First-principles data

Ir3Co [No. 44] by r²SCAN -> nearest neighbours (Co–Ir) 2.64 Å, nearest neighbours (Ir–Ir) 2.64 Å
AmCsTe2 [No. 166] by r2SCAN+rVV10 -> nearest neighbours (Am–Te) 3.16 Å, nearest neighbours (Cs–Te) 3.81 Å
Pt3Co13 [No. 187] by r²SCAN -> nearest neighbours (Co–Co) 2.42 Å, nearest neighbours (Co–Pt) 2.56 Å
AlTlRb2Cl6 [No. 14] by r2SCAN+rVV10 -> nearest neighbours (Al–Cl) 2.33 Å, nearest neighbours (Tl–Cl) 3.05 Å, nearest neighbours (Rb–Cl) 3.25 Å
Cu2Sr3O4F2 [No. 139] by r2SCAN+U -> nearest neighbours (Cu–O) 1.94 Å, nearest neighbours (Sr–F) 2.47 Å, nearest neighbours (Sr–O) 2.55 Å
Rh5ZrAs [No. 123] by r²SCAN -> nearest neighbours (Rh–As) 2.46 Å, nearest neighbours (Rh–Rh) 2.79 Å, nearest neighbours (Zr–Rh) 2.79 Å
Ca5LaIn6 [Cmmm] by r²SCAN -> nearest neighbours (Ca–In) 3.29 Å, nearest neighbours (La–In) 3.38 Å
Pu3NpK4O8 [No. 166] by r2SCAN+U -> nearest neighbours (Pu–O) 2.39 Å, nearest neighbours (Np–O) 2.40 Å, nearest neighbours (K–O) 2.83 Å
SrAgIn5 [P4/mmm] by r²SCAN -> nearest neighbours (Ag–In) 2.90 Å, nearest neighbours (In–In) 3.09 Å, nearest neighbours (Sr–In) 3.34 Å
BaLaBiCuO5 [P4mm] by r²SCAN -> nearest neighbours (Cu–O) 2.01 Å, nearest neighbours (Bi–O) 2.26 Å, nearest neighbours (La–O) 2.48 Å, nearest neighbours (Ba–O) 2.82 Å
SnZrGe [No. 63] by r²SCAN -> nearest neighbours (Ge–Ge) 2.66 Å, nearest neighbours (Sn–Sn) 2.83 Å, nearest neighbours (Zr–Ge) 2.90 Å
CuPt6Fe3 [No. 11] by r²SCAN -> nearest neighbours (Fe–Pt) 2.61 Å, nearest neighbours (Pt–Pt) 2.69 Å, nearest neighbours (Cu–Cu) 2.71 Å
Ba2OF2 [No. 72] by r²SCAN -> nearest neighbours (Ba–O) 2.52 Å, nearest neighbours (Ba–F) 2.71 Å
UHgCl4 [No. 15] by r2SCAN+rVV10 -> nearest neighbours (U–Cl) 2.51 Å, nearest neighbours (Hg–Cl) 3.61 Å
LuRb2F4 [No. 139] by r2SCAN+rVV10 -> nearest neighbours (Lu–F) 2.10 Å, nearest neighbours (Rb–F) 3.15 Å
ScHgCl3 [No. 148] by r2SCAN+rVV10 -> nearest neighbours (Sc–Cl) 2.48 Å, nearest neighbours (Hg–Hg) 3.64 Å
Rh4Ni5Co [No. 12] by r²SCAN -> nearest neighbours (Ni–Rh) 2.52 Å, nearest neighbours (Co–Rh) 2.54 Å, nearest neighbours (Ni–Ni) 2.54 Å
Sn6InSr2 [No. 71] by r²SCAN -> nearest neighbours (Sn–Sn) 2.91 Å, nearest neighbours (In–Sn) 3.00 Å, nearest neighbours (Sr–Sn) 3.45 Å
BiRh6La12 [No. 204] by r²SCAN -> nearest neighbours (La–Rh) 2.67 Å, nearest neighbours (La–Bi) 3.79 Å
UNa2RbBr6 [No. 146] by r2SCAN+U -> nearest neighbours (Na–Br) 2.92 Å, nearest neighbours (U–Br) 2.93 Å, nearest neighbours (Rb–Br) 3.34 Å
V2AuO6 [No. 72] by r2SCAN+U -> nearest neighbours (V–O) 1.67 Å, nearest neighbours (Au–O) 2.09 Å
Rb3SrCe2O6 [C2/m] by r2SCAN+U -> nearest neighbours (Ce–O) 2.35 Å, nearest neighbours (Sr–O) 2.55 Å, nearest neighbours (Rb–O) 2.86 Å
Co3IrSe8 [C2/m] by r2SCAN+rVV10 -> nearest neighbours (Co–Se) 2.36 Å, nearest neighbours (Ir–Se) 2.45 Å
Zn11AgHf [No. 12] by r²SCAN -> nearest neighbours (Zn–Zn) 2.50 Å, nearest neighbours (Ag–Zn) 2.58 Å, nearest neighbours (Hf–Zn) 3.04 Å
NpTlNaBr6 [No. 163] by r2SCAN+rVV10 -> nearest neighbours (Np–Br) 2.77 Å, nearest neighbours (Na–Br) 2.93 Å, nearest neighbours (Tl–Br) 3.24 Å
La8Ni2Ir [C2/m] by r²SCAN -> nearest neighbours (La–Ir) 2.78 Å, nearest neighbours (La–Ni) 2.86 Å
Ga2Ir2Sr3 [No. 57] by r²SCAN -> nearest neighbours (Ir–Ga) 2.53 Å, nearest neighbours (Sr–Ga) 3.02 Å, nearest neighbours (Sr–Ir) 3.06 Å
Ti2Rh5P [Pbam] by r²SCAN -> nearest neighbours (Rh–P) 2.42 Å, nearest neighbours (Ti–Rh) 2.57 Å
C16H13Cl2N3S [No. 15] by r2SCAN+rVV10 -> nearest neighbours (H–N) 1.02 Å, nearest neighbours (C–H) 1.08 Å, nearest neighbours (C–N) 1.33 Å, nearest neighbours (C–C) 1.37 Å, nearest neighbours (C–S) 1.70 Å, nearest neighbours (C–Cl) 1.78 Å
Gd3CmZr4O14 [No. 166] by r²SCAN -> nearest neighbours (Zr–O) 2.09 Å, nearest neighbours (Gd–O) 2.28 Å, nearest neighbours (Cm–O) 2.33 Å
SnZnAg2Sr [No. 44] by r²SCAN -> nearest neighbours (Ag–Zn) 2.56 Å, nearest neighbours (Zn–Sn) 2.70 Å, nearest neighbours (Sr–Ag) 3.45 Å
Cu2LaSb2 [No. 63] by r²SCAN -> nearest neighbours (Cu–Cu) 2.50 Å, nearest neighbours (Cu–Sb) 2.65 Å, nearest neighbours (Sb–Sb) 3.09 Å, nearest neighbours (La–Sb) 3.29 Å